Computed values

tetragonal Rb2CdF4 [I4/mmm] by AM05 => atomic volume 19.7 Å^3/atom